First-principles data

## vacancy–substitutional complex V_Se–Nb_W in a freestanding 2H-WSe2 sheet
rev-vdW-DF2 results
remark: a carrier spreads over the cell; a lower bound, as the guest's own compounds aren't counted; not checked against measurements
neutral dopant formation energy in W-rich conditions with bcc Nb as the dopant reference: 1.10 eV
neutral dopant formation energy in Se-rich conditions with bcc Nb as the dopant reference: 0.36 eV

## Se adatom defect in free-standing monolayer MoSe2 (2H phase)
rev-vdW-DF2 results
remark: not checked against measurements
ΔE_f (q = 0, solid Se reference): 1.31 eV
formation energy of the neutral defect under Mo-rich conditions: 2.23 eV
formation energy of the neutral defect under Se-rich conditions: 1.31 eV

## substitutional Ru on the Pt site in freestanding 1T-PtSe2 monolayer
HSE06 results
remark: a hybrid suits the metal reservoir poorly; a lower bound, as the guest's own compounds aren't counted; not checked against measurements
E_f(q = 0), Pt-rich, μ_Ru = μ(hcp Ru): 1.18 eV
E_f(q = 0), Se-rich, μ_Ru = μ(hcp Ru): -0.37 eV

## V_Se+V_Se pair on neighbouring sites spanning the layer of free-standing 1T-SnSe2 monolayer
r²SCAN+rVV10 results
remark: depends on the cell's size; not checked against measurements
ΔE_f (q = 0, solid Se reference): 2.17 eV
formation energy of the neutral defect under Sn-rich conditions: 1.06 eV
formation energy of the neutral defect under Se-rich conditions: 2.17 eV

## S-site Br in free-standing 2H-WS2 single layer
HSE06 results
remark: a lower bound, as the guest's own compounds aren't counted; not checked against measurements
E_f(q = 0), W-rich, μ_Br = μ(solid Br): 0.90 eV
E_f(q = 0), S-rich, μ_Br = μ(solid Br): 2.28 eV

## free-standing monolayer phosphorene with an Sb adatom
rev-vdW-DF2 results
remark: not checked against measurements
ΔE_f (q = 0, solid Sb reference): 1.69 eV

## bromine ad-atom on a free-standing single sheet of hexagonal BN
rev-vdW-DF2 results
remark: not checked against measurements
ΔE_f (q = 0, solid Br reference): 0.98 eV

## interstitial Pt inside the layer in free-standing monolayer 1T-PtS2
HSE06 results
remark: the same atoms are lower as another defect; a hybrid suits the metal reservoir poorly; not checked against measurements
formation energy of the neutral defect relative to bulk fcc Pt: 2.81 eV
formation energy of the neutral defect under Pt-rich conditions: 2.81 eV
formation energy of the neutral defect under S-rich conditions: 4.24 eV

## Sn on In's site beside a vacancy of Se in free-standing monolayer InSe
HSE06 results
remark: a lower bound, as the guest's own compounds aren't counted; not checked against measurements
E_f(q = 0), In-rich, μ_Sn = μ(α-Sn): 1.91 eV
E_f(q = 0), Se-rich, μ_Sn = μ(α-Sn): 1.91 eV

## cobalt interstitial embedded in the layer of an unsupported 2H-MoTe2 monolayer
r²SCAN+rVV10 results
remark: not checked against measurements
q = 0 formation energy w.r.t. hcp Co: 1.44 eV

## interstitial atom of Ga sitting inside the free-standing GaSe monolayer
rev-vdW-DF2 results
remark: the same atoms are lower as another defect; not checked against measurements
ΔE_f (q = 0, solid Ga reference): 2.41 eV
formation energy of the neutral defect under Ga-rich conditions: 2.41 eV
formation energy of the neutral defect under Se-rich conditions: 3.47 eV

## Pd adatom on freestanding monolayer 1T-HfS2
rev-vdW-DF2 results
remark: not checked against measurements
formation energy of the neutral defect relative to bulk fcc Pd: 0.61 eV

## Ge on Ga's site in free-standing monolayer GaTe
rev-vdW-DF2 results
remark: a lower bound, as the guest's own compounds aren't counted; not checked against measurements
neutral defect formation energy (Ga-rich, Ge from diamond-structure Ge): 1.25 eV
neutral defect formation energy (Te-rich, Ge from diamond-structure Ge): 0.68 eV

## vacancy–substitutional complex V_S–Ru_Mo in a freestanding 2H-MoS2 sheet
r²SCAN+rVV10 results
remark: not checked against measurements
formation energy when neutral (from hcp Ru, bcc Mo and α-S): 4.35 eV

## Cl on Se's site in free-standing monolayer 1T-ZrSe2
r²SCAN+rVV10 results
remark: depends on the cell's size; not checked against measurements
neutral-state formation energy with gaseous Cl2 and solid selenium as the reference phases: -0.85 eV

## substitutional Cl on the Se site of freestanding single-layer Janus WSSe (2H phase)
HSE06 results
remark: not checked against measurements
neutral-state formation energy with gaseous Cl2 and solid selenium as the reference phases: 1.44 eV